Simulation summary

formula & space group & method & result \\
\hline
NaFe(SO4)F & C2/c & r²SCAN+U & net magnetization 0.00 Bohr magnetons per atom \\
LaRhAs & P63/mmc & DFT-r2SCAN & 5d-projected local density of states at the Fermi level per eV per lanthanum atom 0.47; 4f-projected local density of states at the Fermi level per eV per lanthanum atom 0.098; 4d-projected local density of states at the Fermi level per eV per rhodium atom 0.99; 4s-projected local density of states at the Fermi level per eV per arsenic atom 0.020; 4p-projected local density of states at the Fermi level per eV per arsenic atom 0.67 \\